{"formula": "intermetallic Cu3AuBe2", "sg": "C2221, #20", "xc": "r²SCAN", "bulk modulus [GPa]": 154}
{"formula": "potassium gold sulfide KAuS2", "sg": "C2/m, #12", "xc": "r²SCAN", "bulk modulus [GPa]": 30}
{"formula": "intermetallic ZrPtCuIn", "sg": "F-43m, #216", "xc": "r²SCAN", "bulk modulus [GPa]": 156}
{"formula": "ScB3O6", "sg": "C2", "xc": "r²SCAN", "bulk modulus [GPa]": 80}
{"formula": "sodium indium oxide Na5InO4", "sg": "Pmmn, #59", "xc": "r²SCAN", "bulk modulus [GPa]": 56}
{"formula": "molybdenum iron phosphide MoFeP2", "sg": "P63/mmc, #194", "xc": "r²SCAN", "bulk modulus [GPa]": 189}
{"formula": "thallium barium tin sulfide Tl2BaSnS4", "sg": "Cc, #9", "xc": "r2SCAN+rVV10", "bulk modulus [GPa]": 29}
{"formula": "intermetallic NiBe4Al", "sg": "F-43m, #216", "xc": "r²SCAN", "bulk modulus [GPa]": 149}